Computed values

Calculations on Y2PtGe (P21/m) with DFT (PBEsol) yield a magnetization M of 0.00 μB/atom. With r2SCAN meta-GGA, we obtain for La5Ir2O12 (C2/m) a density of 7.20 g/cm^3, a formation energy with respect to competing phases of -24 meV atom⁻¹ and a cohesive energy (E_coh) of 6.39 eV/atom.